Simulation summary

| crystal | symmetry | case | method | remark | result |
|---|---|---|---|---|---|
| GeSb2Te4 | R3m | uniaxial strain ε = +3% along [11-20] | CAM-B3LYP | - | calculated energy gap 2.0 eV |
| MgPb5SSe5 | P2/m | biaxial ε∥ = +4.5%, (001) plane | PBEsol | doubtful: the gap is so narrow that the bands may be crossed or inverted | calculated Eg^dir 0.266 eV |
| Na2HgSiS4 | I-42m | on the lattice of Na2HgSiSe4 | HISS | - | frequency of the lowest Γ-point optical mode (negative values denote imaginary frequencies) 50.43 cm⁻¹ |
| Al3Sn | Pm-3m | - | HSE06 | doubtful | average vF 12.96 10⁵ m/s |